Calculated properties

r2SCAN+U gives AgFeP2O7 (No. 14) a net spin moment of 0.00 μB/atom. DFT (r2SCAN) predicts that Cr2RuC (No. 160) has a net spin moment of 0.00 μB/atom.